Calculated properties

We ran rev-vdW-DF2 on the band of the rock of SiH3 bonded to Si (2 modes per cell) at the reacting site after the step Si2H6(g) → Si2H5* + H* (at an adatom and the nearest rest atom (bare Si and bare Si)) on clean Si(111)-2×2 with adatoms (cell area 1.5 nm²) (remark: not checked against measurements; the product may have lower forms) and found that its absolute IR intensity A per cell (E-field perpendicular to the surface) is 12 km/mol. We ran rev-vdW-DF2 on the band of the bend of OH bonded to Si (mixed with the Si-O stretch of OH bonded to Si; motion of the slab's own bonds; one mode per cell) at the reacting site after the step O-H* + Si(nPr)Cl3 → O-Si(nPr)Cl2* + HCl on amorphous SiO<sub>2</sub> with 4.1 OH/nm² (cell area 1.5 nm²) (remark: not checked against measurements; one small patch, and a learned potential made the glass; the product may have lower forms) and found that its absolute IR intensity A per cell (E-field perpendicular to the surface) is 2.4 km/mol.